[r²SCAN+D4] trigonal BiV₂Te₃I (P3m1): net spin moment = 0.00 Bohr magnetons per atom